DFT results

Crystal & Space group & Method & Volume [Å³ per atom] \\
\hline
HfZrS3O & Pm & PBE & 19.8 \\